Computed values

* silver lithium oxide (AgLiO) (space group P4/mmm), P = 2.5 GPa: r2SCAN (remark: doubtful; without LO-TO splitting) ω$_{max}$(Γ) 588 cm⁻¹